DFT results

| Compound | Space group | Functional | Calculated E_g [eV] | measured |
|---|---|---|---|---|
| monoclinic AlNbO₄ | C2/m | DD-r2SCANH with spin-orbit coupling | 6.28 | - |
| rhombohedral AlGeSe | R-3m | DFT-HSE06 | 1.38 | - |
| monoclinic Li₃ReN₃ | P2₁/c | DFT-HSE06 | 2.76 | - |
| chalcopyrite CdGeP2 | I-42d | DD-RSH-CAM with spin-orbit coupling | 1.76 | band gap = 1.8 eV (chalcopyrite, 298 K) |